Calculated properties

Formula & Symmetry & Method & Result \\
\hline
Hf$_{2}$NPt & Cmcm, no. 63 & r²SCAN & minimum hafnium–nitrogen bond distance d$_{min}$ 2.22 Å; minimum hafnium–platinum bond distance d$_{min}$ 2.72 Å \\
HgO$_{7}$S$_{2}$ & P2$_{1}$/c, no. 14 & r²SCAN & minimum sulfur–oxygen bond distance d$_{min}$ 1.45 Å; minimum mercury–oxygen bond distance d$_{min}$ 2.29 Å \\
RhSbAs & P21/c & r²SCAN & minimum rhodium–arsenic bond distance d$_{min}$ 2.45 Å; minimum rhodium–antimony bond distance d$_{min}$ 2.65 Å \\
thulium pentaphosphide & P2$_{1}$/m, no. 11 & r²SCAN & first-neighbor distance r(P–P) 2.16 Å; minimum thulium–phosphorus bond distance d$_{min}$ 2.89 Å \\
Ga$_{3}$Ge$_{2}$Mn$_{5}$ & Cmcm, no. 63 & r²SCAN & minimum manganese–germanium bond distance d$_{min}$ 2.54 Å; minimum manganese–gallium bond distance d$_{min}$ 2.55 Å \\
Ba2NpMoO6 & I4/m & r2SCAN+U & minimum molybdenum–oxygen bond distance d$_{min}$ 2.12 Å; minimum neptunium–oxygen bond distance d$_{min}$ 2.12 Å; minimum barium–oxygen bond distance d$_{min}$ 2.83 Å \\
AsI$_{3}$Na & C2/m, no. 12 & r2SCAN+rVV10 & first-neighbor distance r(As–As) 2.48 Å; minimum arsenic–iodine bond distance d$_{min}$ 2.59 Å; minimum sodium–iodine bond distance d$_{min}$ 3.12 Å \\
La3RhSn3 & C2/m & r²SCAN & minimum rhodium–tin bond distance d$_{min}$ 2.70 Å; first-neighbor distance r(Sn–Sn) 2.97 Å; minimum lanthanum–rhodium bond distance d$_{min}$ 3.16 Å; minimum lanthanum–tin bond distance d$_{min}$ 3.28 Å \\
CoPdY$_{3}$ & C2/m, no. 12 & r²SCAN & first-neighbor distance r(Co–Co) 2.22 Å; minimum yttrium–cobalt bond distance d$_{min}$ 2.73 Å; first-neighbor distance r(Pd–Pd) 2.78 Å \\
Ir$_{5}$Y$_{4}$Zr & P4/mmm, no. 123 & r²SCAN & minimum zirconium–iridium bond distance d$_{min}$ 2.81 Å; minimum yttrium–iridium bond distance d$_{min}$ 2.93 Å \\
K$_{2}$O$_{12}$ScTe$_{3}$ & R$\bar{3}$m, no. 166 & r²SCAN & minimum tellurium–oxygen bond distance d$_{min}$ 1.86 Å; minimum scandium–oxygen bond distance d$_{min}$ 2.08 Å; minimum potassium–oxygen bond distance d$_{min}$ 3.03 Å \\
Ge$_{2}$Mg$_{2}$Rh & P4/mbm, no. 127 & r²SCAN & first-neighbor distance r(Ge–Ge) 2.47 Å; minimum rhodium–germanium bond distance d$_{min}$ 2.50 Å; minimum magnesium–germanium bond distance d$_{min}$ 2.68 Å \\
Ga$_{2}$GeNi$_{2}$ & P$\bar{3}$m1, no. 164 & r²SCAN & minimum nickel–gallium bond distance d$_{min}$ 2.41 Å; minimum nickel–germanium bond distance d$_{min}$ 2.42 Å \\
AcF$_{6}$K$_{2}$Rb & C2/m, no. 12 & r²SCAN & minimum actinium–fluorine bond distance d$_{min}$ 2.41 Å; minimum potassium–fluorine bond distance d$_{min}$ 2.60 Å; minimum rubidium–fluorine bond distance d$_{min}$ 2.73 Å \\
Nb5In2Ga & I4/mcm & r²SCAN & first-neighbor distance r(Ga–Ga) 2.53 Å; first-neighbor distance r(Nb–Nb) 2.53 Å; minimum niobium–gallium bond distance d$_{min}$ 2.74 Å; minimum niobium–indium bond distance d$_{min}$ 2.86 Å \\
Y3HfFe8 & R3m & r²SCAN & first-neighbor distance r(Fe–Fe) 2.53 Å; minimum hafnium–iron bond distance d$_{min}$ 2.95 Å; minimum yttrium–iron bond distance d$_{min}$ 2.96 Å \\
3R-niobium disulphide & - & r2SCAN+rVV10 & minimum niobium–sulfur bond distance d$_{min}$ 2.48 Å \\
SrCu5In & I-4m2 & r²SCAN & first-neighbor distance r(Cu–Cu) 2.45 Å; minimum copper–indium bond distance d$_{min}$ 2.61 Å; minimum strontium–copper bond distance d$_{min}$ 2.96 Å \\
FeMoV$_{2}$ & P4/mmm, no. 123 & r²SCAN & minimum vanadium–iron bond distance d$_{min}$ 2.59 Å; minimum vanadium–molybdenum bond distance d$_{min}$ 2.62 Å \\
AgLiPu$_{2}$S$_{4}$ & P2/m, no. 10 & r²SCAN & minimum lithium–sulfur bond distance d$_{min}$ 2.77 Å; minimum plutonium–sulfur bond distance d$_{min}$ 2.77 Å; minimum silver–sulfur bond distance d$_{min}$ 2.81 Å \\
Bi$_{2}$Cd & Pnnm, no. 58 & r2SCAN+rVV10 & minimum cadmium–bismuth bond distance d$_{min}$ 2.96 Å \\
B$_{4}$FKO$_{6}$ & Cc, no. 9 & r²SCAN & minimum boron–oxygen bond distance d$_{min}$ 1.34 Å; minimum boron–fluorine bond distance d$_{min}$ 1.43 Å; minimum potassium–oxygen bond distance d$_{min}$ 2.59 Å \\
Br$_{7}$K$_{2}$Mn$_{2}$ & P$\bar{1}$, no. 2 & r2SCAN+U+rVV10 & minimum manganese–bromine bond distance d$_{min}$ 2.47 Å; minimum potassium–bromine bond distance d$_{min}$ 3.19 Å \\
AuCl$_{2}$F$_{2}$Tl & C2/c, no. 15 & r2SCAN+rVV10 & minimum gold–fluorine bond distance d$_{min}$ 1.94 Å; minimum gold–chlorine bond distance d$_{min}$ 2.29 Å; minimum thallium–fluorine bond distance d$_{min}$ 2.73 Å \\